Q: What does DFT-PBEsol give for the neutral C vacancy in rhombohedral NbZrC2 (space group R-3m, rhombohedral) (calculated in a cell of 28 atoms)?
A: The electronic density of states near the Fermi level (within about 0.4 eV) is 0.283 states/eV per atom.

Q: What does DFT (LDA) give for a neutral Nb vacancy (site 1 of 3) in HfTa2Nb3N6 (space group Pm) (24-atom cell)?
A: The electronic density of states near the Fermi level (within about 0.4 eV) is 0.276 states/eV per atom.

Task: estimate the DFT-PBEsol result for tetragonal LuH2 (space group I4/mmm, tetragonal) (ε_biaxial = -2%, strain plane (001)).
Answer: electronic density of states near the Fermi level (within about 0.4 eV) 0.190 states/eV per atom

Q: What does DFT (LDA) give for rhombohedral Al3Cu4 (space group R-3m, rhombohedral)?
A: The electronic density of states near the Fermi level (within about 0.4 eV) is 0.317 states/eV per atom.

Task: estimate the revTPSS result for a neutral B interstitial in MgCuSn (space group F-43m) (24-atom cell).
Answer: electronic density of states near the Fermi level (within about 0.4 eV) 0.303 states/eV per atom

Task: estimate the AM05 result for IrPtO4 (space group P-3m1) (under -1.6% of biaxial strain in the (0001) plane).
Answer: electronic density of states near the Fermi level (within about 0.4 eV) 0.383 states/eV per atom

Q: What does DFT-PBE give for WC-type NbN (space group P-6m2, hexagonal) (ε_biaxial = -0.5%, strain plane (0001))?
A: The electronic density of states near the Fermi level (within about 0.4 eV) is 0.127 states/eV per atom.

Task: estimate the DFT-PBE result for triclinic Zr4Hf3ON6 (space group P1, triclinic) (far configuration).
Answer: electronic density of states near the Fermi level (within about 0.4 eV) 0.331 states/eV per atom

Task: estimate the DFT-r2SCAN result for Al substituting for Si (next to 3 Hf, 2 Si and 4 Ti) in HfTiSi2 (space group Pmn21) (1 in 16).
Answer: electronic density of states near the Fermi level (within about 0.4 eV) 0.334 states/eV per atom

Q: What does DFT-PBE give for monoclinic Nb2Ta3C5 (space group C2/m, monoclinic)?
A: The electronic density of states near the Fermi level (within about 0.4 eV) is 0.322 states/eV per atom.

Task: estimate the DFT-PBE result for Ti-site Nb (site 1 of 3) in orthorhombic Ti3TaSi4 (space group Pmmm, orthorhombic) (site fraction 1/12).
Answer: electronic density of states near the Fermi level (within about 0.4 eV) 0.606 states/eV per atom

Task: estimate the DFT (LDA) result for neutral Co on the Si site in fluorite-type CoSi2 (calculated in a cell of 24 atoms).
Answer: electronic density of states near the Fermi level (within about 0.4 eV) 0.405 states/eV per atom

Task: estimate the revPBE result for a neutral Be-on-Au antisite in AuBeSb (space group Cmc21) (24-atom cell).
Answer: electronic density of states near the Fermi level (within about 0.4 eV) 0.195 states/eV per atom

Q: What does DFT-r2SCAN give for the neutral B vacancy in monoclinic WB (space group C2/c, monoclinic) (calculated in a cell of 32 atoms)?
A: The electronic density of states near the Fermi level (within about 0.4 eV) is 0.295 states/eV per atom.

Task: estimate the DFT-r2SCAN result for Ni-site Pd in rhombohedral Ni2Al3 (space group R-3m, rhombohedral) (doped with 12.5% palladium).
Answer: electronic density of states near the Fermi level (within about 0.4 eV) 0.606 states/eV per atom

Q: What does DFT-r2SCAN give for a neutral W vacancy in MoW2N3 (space group R32) (24-atom cell)?
A: The electronic density of states near the Fermi level (within about 0.4 eV) is 0.425 states/eV per atom.

Task: estimate the optB86b-vdW result for insizwaite (Bi2Pt).
Answer: electronic density of states near the Fermi level (within about 0.4 eV) 0.360 states/eV per atom

Q: What does DFT-PBE give for hexagonal AlTaTi2C2 (space group P6_3mc, hexagonal)?
A: The electronic density of states near the Fermi level (within about 0.4 eV) is 0.323 states/eV per atom.

Task: estimate the DFT-r2SCAN result for neutral Ti on the W site (next to 4 Nb, 6 Si and 2 W) in orthorhombic NbW2TiSi4 (space group Pmm2, orthorhombic) (calculated in a cell of 32 atoms).
Answer: electronic density of states near the Fermi level (within about 0.4 eV) 0.410 states/eV per atom

Task: estimate the DFT-PBE result for In-site Zn (site 1 of 2) in tetragonal In3Mg (space group I4/mmm, tetragonal) (site fraction 1/27).
Answer: electronic density of states near the Fermi level (within about 0.4 eV) 0.451 states/eV per atom

Q: What does DFT-r2SCAN give for a neutral Ti vacancy in ZrTiN2 (space group P4/mmm) (32-atom cell)?
A: The electronic density of states near the Fermi level (within about 0.4 eV) is 0.399 states/eV per atom.

Q: What does BLYP give for Al-site In (next to 8 Al, 2 Ti and 2 W) in monoclinic Al6WTi (space group C2/m, monoclinic) (site fraction 1/18)?
A: The electronic density of states near the Fermi level (within about 0.4 eV) is 0.303 states/eV per atom.

Task: estimate the DFT-PBEsol result for LiRhF6 (space group R-3) (remark: doubtful: a missing or small moment may come from starting with too little spin, or none).
Answer: electronic density of states near the Fermi level (within about 0.4 eV) 0.897 states/eV per atom and largest on-site spin moment 0.000 μB

Q: What does DFT (LDA) give for the neutral In vacancy in trigonal AlIn2P2Sb (space group P-3m1, trigonal) (calculated in a cell of 24 atoms)?
A: The electronic density of states near the Fermi level (within about 0.4 eV) is 0.393 states/eV per atom.

Task: estimate the DFT-PBE result for the neutral H interstitial in cubic Laves phase Zn2Hf (calculated in a cell of 24 atoms) (remark: doubtful: the average over energy may be far from the value at the Fermi level itself, and can even change the other way).
Answer: electronic density of states near the Fermi level (within about 0.4 eV) 0.814 states/eV per atom

Q: What does optB88-vdW give for P substituting for S (site 3 of 4) in NbMo3S8 (space group Pmm2) (3.12% P) (remark: doubtful)?
A: The electronic density of states near the Fermi level (within about 0.4 eV) is 0.290 states/eV per atom.

Task: estimate the DFT-PBE result for Al-site Zn (next to 8 Al and 4 Ta) in tetragonal Al5Ta3 (space group P4/mmm, tetragonal) (site fraction 1/20).
Answer: electronic density of states near the Fermi level (within about 0.4 eV) 0.398 states/eV per atom

Task: estimate the DFT-PBE result for neutral Co on the Ni site in trigonal NiCo2Si6 (space group P-3m1, trigonal) (calculated in a cell of 36 atoms).
Answer: electronic density of states near the Fermi level (within about 0.4 eV) 0.280 states/eV per atom

Task: estimate the DFT-PBEsol result for a neutral Cu vacancy in hcp Cu (space group P63/mmc) (36-atom cell).
Answer: electronic density of states near the Fermi level (within about 0.4 eV) 0.305 states/eV per atom

Q: What does r²SCAN+rVV10 give for trigonal Ge2SbGaTe5 (space group P3m1, trigonal)?
A: The electronic density of states near the Fermi level (within about 0.4 eV) is 0.292 states/eV per atom.

Task: estimate the revPBE result for a neutral Al-on-Ti antisite in TiV3Al2C2 (space group P3m1) (32-atom cell).
Answer: electronic density of states near the Fermi level (within about 0.4 eV) 0.495 states/eV per atom

Q: What does DFT-PBEsol give for trigonal NbHfTiC3 (space group P3m1, trigonal)?
A: The electronic density of states near the Fermi level (within about 0.4 eV) is 0.265 states/eV per atom.